Computed values

Crystal  System  Functional  Shortest copper-silicon distance [Å]  Shortest copper-nickel distance [Å]  Q_Bader of solute Cu [e]  Solute-induced expansion normal to the boundary (relative to the clean boundary) [Å]
Cu on the Si site at the (110) twin boundary in MnP-type NiSi  solute coverage 2.94 atoms/nm²  r2SCAN meta-GGA  2.37  2.44  0.01  -0.08